DFT results

| Formula | Space group | Case | Theory | Remark | Highest Γ-point phonon frequency [cm^-1] |
|---|---|---|---|---|---|
| CdZn4Se5 | R3m | -2.25% biaxial strain in the (0001) plane, other dimensions held | Stillinger-Weber (force field) | without LO-TO splitting | 345 |